## TiNbPt2 intermetallic (space group P4/mmm)
DFT-r2SCAN results
elastic constant (C11): 424 GPa
elastic constant (C12): 78.4 GPa
elastic constant (C13): 167 GPa
elastic constant (C33): 389 GPa
elastic constant (C44): 130 GPa
elastic constant (C66): 49.4 GPa